Calculated properties

an O vacancy with added Cl near the interface of amorphous HfO2 on amorphous In2O3, 6.5 Å into the amorphous In2O3 from interface 1 by HISS (remark: one site in one model; shallow levels aren't counted) => q for E_VBM ≤ EF ≤ E_CBM in a-In2O3 1 e